Computed values

DFT-HSE06 gives a La dopant on an Y site in A-type yttrium oxide a double donor level (2+/+) above E_v of 0.27 eV, a double donor level (2+/+) below E_c of 5.47 eV, a donor level (+/0) above E_v of 0.31 eV, a donor ionization energy (+/0) of 5.43 eV, an acceptor ionization energy (0/-) of 5.51 eV and an acceptor level (0/-) below E_c of 0.24 eV.
DFT-HSE06 predicts that interstitial H in SrSc2Se4O12 (space group #2) has a transition level (+/-) above E_v of 3.36 eV and a transition level (+/-) below E_c of 2.27 eV.